the aqueous cleavage of the Si-N bond of Si(OPO(OH)2)(OH)2-NHSiH3 (a cluster model of nitride in phosphoric acid) by F⁻ with NH4⁺, 3 further explicit waters, etchant at 1 mol/L, its parts already together, associative path; PBE0-D3(BJ)/SMD//B3LYP-D4 (remark: this method missed its lab check; the change with temperature is unreliable; a deeper minimum may come first, from which it would be higher; ωB97M-V's Si-N barriers are far below those from measured etch rates); log10 of the Eyring rate constant per bond (s⁻¹) at 80 °C and 1 M preassociated etchant 6.3
Si–N bond cleavage by F⁻ in the silicon nitride cluster model Si(OH)3-NHSiH3 in aqueous solution, microsolvated by 6 extra waters, 1 mol/L etchant, associative route; ωB97M-V/C-PCM//B3LYP-D4 (remark: this method missed its lab check; the change with temperature is unreliable; ωB97M-V's Si-N barriers are far below those from measured etch rates); log10 of the per-bond transition state theory rate in s⁻¹ at 80 °C in 1 M etchant 4.1